First-principles data

We ran DFT (LDA) on tetragonal B2TaNbO8 (space group I-4m2) (under uniaxial strain of -1% in the [110] direction) and found that its calculated band gap is 3.11 eV.
When HfSnO4 (space group Cmmm) is calculated with DFT-HSE06, the calculated band gap is 3.78 eV.
When monoclinic In2Al3As4Sb (space group Cm) (with the lattice vectors of Ga2Al3As4Sb) is calculated with PBE0, the calculated band gap is 2.21 eV.
When hexagonal tantalum tungsten molybdenum arsenide (TaWMoAs3) (space group P-6m2) is calculated with DFT-PBE, the calculated band gap is 0.00 eV.